Computed values

cubic zirconia; DFT (r2SCAN); energy of formation: -3.75 eV per atom [experimental value: ZrO2 (baddeleyite, P21/c): formation enthalpy -1100.6 kJ/mol]
ZnMgPb6Se8 (P2/m); MACE-MPA-0 (machine-learned potential); energy of formation: -0.60 eV per atom
VNbN2 (Cm); DFT (r2SCAN); energy of formation: -1.28 eV per atom
AuBSe2 (P3m1); DFT-PBEsol; energy of formation: 0.24 eV per atom